First-principles data

RbCdAs (P6₃/mmc)
functional: r2SCAN
electronic permittivity by r2SCAN: 13.90

Mg₂ZnBeTe₄ (Pc)
functional: r2SCAN
electronic permittivity by r2SCAN: 6.05